Simulation summary

Within DFT (r2SCAN), LaV2B6 (#71) is found to have a density of 5.63 g/cm³, an energy above competing phases of 54 meV/atom, a cohesive energy of 6.30 eV/atom and a states at Fermi level of 0.43 per eV per atom. Within DFT (r2SCAN), Ag7O8 (#225) is found to have a density of 6.10 g/cm³, an energy above competing phases of 47 meV/atom, a cohesive energy of 2.95 eV/atom and a states at Fermi level of 0.50 per eV per atom. Within DFT (r2SCAN), Ni3GaC (Pm-3m) is found to have a density of 8.15 g/cm³, an energy above competing phases of 158 meV/atom, a cohesive energy of 4.95 eV/atom and a states at Fermi level of 0.42 per eV per atom. Within DFT (r2SCAN), boron thiophosphate (#23) is found to have a density of 1.98 g/cm³ and a cohesive energy of 3.93 eV/atom. As measured, it has a density of 2.12 g/cm³ (α, orthorhombic, calculated from measured lattice parameters, X-ray). Within DFT (PBE), CeGdAl2O6 (#26) is found to have a density of 6.85 g/cm³, an energy above competing phases of 17 meV/atom, a cohesive energy of 6.57 eV/atom and a states at Fermi level of 0.71 per eV per atom. CeIr3B2 (#191) was studied in DFT (r2SCAN), where its density equals 15.04 g/cm³, its cohesive energy equals 7.04 eV/atom and its states at Fermi level equals 0.37 per eV per atom. NaGaS2 (#33) was studied in DFT (PBE), where its density equals 2.70 g/cm³, its energy above competing phases equals 7 meV/atom and its cohesive energy equals 3.42 eV/atom. Within DFT (r2SCAN), Sc3CdN (#221) is found to have a density of 4.91 g/cm³, a cohesive energy of 4.71 eV/atom and a states at Fermi level of 0.16 per eV per atom. Rb2Lu3SbS4 (R-3m) was studied in DFT (r2SCAN), where its density equals 5.88 g/cm³, its energy above competing phases equals 25 meV/atom and its cohesive energy equals 4.79 eV/atom. Within r2SCAN+rVV10, Cs7Sn4I3 (#215) is found to have a density of 3.84 g/cm³, an energy above competing phases of 151 meV/atom and a cohesive energy of 2.57 eV/atom. Cs2MnCl6 (Fm-3m) was studied in r2SCAN+U, where its density equals 3.24 g/cm³ and its energy above competing phases equals -44 meV/atom. Cs2UTiSe6 (P-3m1) was studied in DFT (r2SCAN), where its density equals 5.11 g/cm³, its energy above competing phases equals 41 meV/atom, its cohesive energy equals 4.04 eV/atom and its states at Fermi level equals 0.32 per eV per atom. Within DFT (r2SCAN), Be3P2 (Ia-3) is found to have a density of 2.23 g/cm³, an energy above competing phases of 28 meV/atom and a cohesive energy of 3.94 eV/atom. In the lab, it shows a density of 2.24 g/cm³ (cubic, 298 K). LuRh3B (Pm-3m) was studied in DFT (r2SCAN), where its density equals 11.56 g/cm³, its energy above competing phases equals -53 meV/atom, its cohesive energy equals 6.22 eV/atom and its states at Fermi level equals 0.62 per eV per atom. Within DFT (PBE), baddeleyite-type tantalum oxide nitride is found to have a density of 10.75 g/cm³, an energy above competing phases of -18 meV/atom and a cohesive energy of 7.42 eV/atom. CeRuCu (#129) was studied in DFT (r2SCAN), where its density equals 9.51 g/cm³, its cohesive energy equals 4.97 eV/atom and its states at Fermi level equals 0.89 per eV per atom. Within r2SCAN+rVV10, NbS2Br2 (#12) is found to have a density of 4.33 g/cm³, an energy above competing phases of -52 meV/atom and a cohesive energy of 4.19 eV/atom. Cr2F5 (P-1) was studied in r2SCAN+U, where its density equals 3.34 g/cm³. Rb2CeI6 (P-3m1) was studied in r2SCAN+rVV10, where its density equals 4.49 g/cm³, its energy above competing phases equals 46 meV/atom and its cohesive energy equals 3.13 eV/atom. Within r2SCAN+rVV10, AcICl3 (#2) is found to have a density of 4.76 g/cm³, an energy above competing phases of 50 meV/atom and a cohesive energy of 4.16 eV/atom. Within r2SCAN+rVV10, PbLuO2F (Pnma) is found to have a density of 9.21 g/cm³, an energy above competing phases of 34 meV/atom and a cohesive energy of 5.85 eV/atom. Within DFT (r2SCAN), K2Pt4Ge2F (#166) is found to have a density of 9.31 g/cm³, an energy above competing phases of 25 meV/atom, a cohesive energy of 4.65 eV/atom and a states at Fermi level of 0.28 per eV per atom. HfPtCu (#129) was studied in DFT (r2SCAN), where its density equals 14.60 g/cm³, its energy above competing phases equals 76 meV/atom, its cohesive energy equals 6.06 eV/atom and its states at Fermi level equals 0.48 per eV per atom. Sr2Ag17 (#166) was studied in DFT (r2SCAN), where its density equals 8.77 g/cm³, its energy above competing phases equals 6 meV/atom, its cohesive energy equals 2.86 eV/atom and its states at Fermi level equals 0.25 per eV per atom.